Crystal  Symmetry  System  Functional  Calculated band gap [eV]
RuNi₄Al₅ (101) surface  P4/mmm  slab thickness = 11.4 Å  DFT-HSE06  0.00